According to SCAN, Cs2PtC2 [P-3m1] (+4.5% uniaxial strain along [0001]) has an energy relative to the unstrained cell of 40.38 meV/atom and a uniaxial stress, positive in tension of 9.534 GPa.

According to PET-OMat-S (machine-learned potential), monoclinic Fe2CoNiB4 [Pm] (+2.4% shear strain between [100] and [010]) has an energy relative to the unstrained cell of 2.698 meV/atom and a shear stress of 4.506 GPa.

At the MACE-MPA-0 (machine-learned potential) level, trigonal AlB2P2As [P3m1] (+3% biaxial strain in the (10-10) plane, other dimensions held) shows an energy relative to the unstrained cell of 14.88 meV/atom and a mean in-plane stress, positive in tension of 4.929 GPa.

According to MACE-MPA-0 (machine-learned potential), trigonal InGaN2 [P3m1] (+2.4% biaxial strain in the (0001) plane, other dimensions held) has an energy relative to the unstrained cell of 13.10 meV/atom and a mean in-plane stress, positive in tension of 6.027 GPa.

According to SevenNet-l3i5 (machine-learned potential), rhombohedral MgCdS2 [R-3m] (-2.4% uniaxial strain along [11-20]) has an energy relative to the unstrained cell of 3.333 meV/atom and a uniaxial stress, positive in tension of -2.308 GPa.

According to WC, layered alpha-LiAlO2 (-1% biaxial strain in the (0001) plane) has an energy relative to the unstrained cell of 2.479 meV/atom and a mean in-plane stress, positive in tension of -4.982 GPa.

According to PET-OMAD-S (machine-learned potential), cubic Sn7Ge [P-43m] (-1.5% biaxial strain in the (110) plane) has an energy relative to the unstrained cell of 3.404 meV/atom and a mean in-plane stress, positive in tension of -1.079 GPa.

According to DFT-LDA, Pb3Sn2S5 [C2/m] (+1.12% shear strain between [100] and [010]) has an energy relative to the unstrained cell of 0.198 meV/atom and a shear stress of 0.228 GPa.

According to Stillinger-Weber (force field), trigonal HgZn3S2Te2 [P3m1] (-1% biaxial strain in the (0001) plane) has an energy relative to the unstrained cell of 2.620 meV/atom and a mean in-plane stress, positive in tension of -1.679 GPa.

According to DFT (PBEsol), hcp Ag [P63/mmc] (+2.4% biaxial strain in the (10-10) plane) (remark: doubtful) has an energy relative to the unstrained cell of 9.140 meV/atom.

At the PBE+D3(BJ) level, monoclinic BiSb3S2Te4 [Cm] (+0.8% uniaxial strain along [100]) shows an energy relative to the unstrained cell of 0.183 meV/atom and a uniaxial stress, positive in tension of 0.258 GPa.

At the PET-OMAD-S+D3(BJ) (machine-learned potential) level, trigonal Ga4SeS3 [P3m1] (+1.2% biaxial strain in the (0001) plane) shows an energy relative to the unstrained cell of 2.583 meV/atom and a mean in-plane stress, positive in tension of 1.595 GPa.

At the DFT (PBE) level, Ge3Sn3N8 [Pm] (+1% uniaxial strain along [001]) shows an energy relative to the unstrained cell of 0.348 meV/atom and a uniaxial stress, positive in tension of 1.003 GPa.

According to MACE-MPA-0 (machine-learned potential), rhombohedral Zn7S4Se3 [R3m] (+2.4% biaxial strain in the (0001) plane) has an energy relative to the unstrained cell of 9.747 meV/atom and a mean in-plane stress, positive in tension of 2.884 GPa.

At the PET-MAD-S 1.6 (machine-learned potential) level, rhombohedral InAl3P2As2 [R3m] (-1.5% biaxial strain in the (0001) plane) shows an energy relative to the unstrained cell of 5.076 meV/atom and a mean in-plane stress, positive in tension of -2.420 GPa.

At the PET-OMat-S (machine-learned potential) level, LiLa2RuO6 [P21/c] (-0.75% biaxial strain in the (100) plane) (remark: not the ground state) shows an energy relative to the unstrained cell of 0.808 meV/atom and a mean in-plane stress, positive in tension of -1.372 GPa.

According to DFT (PBE), an ultrathin sheet of HfO2 (-1.2% biaxial strain in its plane) has an energy relative to the unstrained cell of 6.123 meV/atom and a mean in-plane stress, positive in tension of -2.588 N/m.

According to SevenNet-0 (machine-learned potential), NiZnTi2O6 [R3] (-3% uniaxial strain along [1-100], other dimensions held) has an energy relative to the unstrained cell of 8.028 meV/atom and a uniaxial stress, positive in tension of -8.287 GPa.

At the optB88-vdW level, double perovskite Ba2MgWO6 [Fm-3m] (+1.6% biaxial strain in the (001) plane, other dimensions held) shows an energy relative to the unstrained cell of 6.320 meV/atom and a mean in-plane stress, positive in tension of 4.455 GPa.

According to PET-OMat-S (machine-learned potential), orthorhombic Hf2ZrNbO8 [Pmm2] (+2% biaxial strain in the (001) plane, other dimensions held) has an energy relative to the unstrained cell of 15.17 meV/atom and a mean in-plane stress, positive in tension of 10.40 GPa.

According to DFT (PBEsol), trigonal Si3Ge2Sn [P3m1] (+1.5% uniaxial strain along [1-100]) has an energy relative to the unstrained cell of 1.705 meV/atom and a uniaxial stress, positive in tension of 1.714 GPa.

At the DFT-LDA level, rock-salt NaF [Fm-3m] (+0.75% biaxial strain in the (111) plane) shows an energy relative to the unstrained cell of 0.379 meV/atom and a mean in-plane stress, positive in tension of 0.709 GPa.

At the EAM (force field) level, monoclinic PtNi2 [P2/m] (+1% biaxial strain in the (001) plane) shows an energy relative to the unstrained cell of 2.371 meV/atom and a mean in-plane stress, positive in tension of 3.117 GPa.

According to PET-MAD-S 1.6 (machine-learned potential), cubic Ba2BiTaO6 [Fm-3m] (+2% uniaxial strain along [111]) has an energy relative to the unstrained cell of 2.048 meV/atom and a uniaxial stress, positive in tension of 2.016 GPa.

According to REBO (force field), an ultrathin sheet of MoS2 (+1% uniaxial strain in its plane, at right angles to a shortest lattice vector) has an energy relative to the unstrained cell of 1.266 meV/atom and a uniaxial stress, positive in tension of 1.401 N/m.

At the DFT-LDA level, rock-salt NaH (-2.4% uniaxial strain along [001]) shows an energy relative to the unstrained cell of 1.306 meV/atom and a uniaxial stress, positive in tension of -1.399 GPa.

At the EAM (force field) level, tetragonal TiCoCu2 [P4mm] (+1.5% biaxial strain in the (001) plane) (remark: doubtful: it relaxed to a cell whose proportions differ from the given one's by over 8%) shows an energy relative to the unstrained cell of 1.263 meV/atom and a mean in-plane stress, positive in tension of 1.043 GPa.

At the PBE+D3(BJ) level, Sn5SbAs6 [Cm] (+0.5% biaxial strain in the (100) plane) (remark: doubtful: it includes the strain energy of another functional's geometry) shows an energy relative to the unstrained cell of 1.859 meV/atom.

According to MACE-MPA-0 (machine-learned potential), VBC [P-6m2] (+2.4% biaxial strain in the (11-20) plane) has an energy relative to the unstrained cell of 13.93 meV/atom and a mean in-plane stress, positive in tension of 11.72 GPa.

According to Stillinger-Weber (force field), cubic ZnSe (+3% biaxial strain in the (001) plane, other dimensions held) has an energy relative to the unstrained cell of 18.37 meV/atom and a mean in-plane stress, positive in tension of 4.241 GPa.

At the DFT (r2SCAN) level, rhombohedral MgZnHfSnO6 [R3] (-1.2% uniaxial strain along [0001]) shows an energy relative to the unstrained cell of 1.204 meV/atom and a uniaxial stress, positive in tension of -2.588 GPa.

At the DFT (r2SCAN) level, alpha-LiGaO2 [R-3m] (+2.4% uniaxial strain along [11-20]) shows an energy relative to the unstrained cell of 4.272 meV/atom and a uniaxial stress, positive in tension of 6.841 GPa.